First-principles data

Compound	Symmetry	Method	Result
orthorhombic HfNiGa$_{4}$	Cmcm, #63	r²SCAN	mean Bader effective charge Q$_{B}$ of Hf 1.51 e; mean Bader effective charge Q$_{B}$ of Ni -0.78 e; mean Bader effective charge Q$_{B}$ of Ga -0.18 e
Mn3FeSe6	R3	r²SCAN	Mn 3d PDOS at E$_{F}$ (states/eV/Mn atom) 0.21; Fe 3d PDOS at E$_{F}$ (states/eV/Fe atom) 0.63; Se 4p PDOS at E$_{F}$ (states/eV/Se atom) 0.32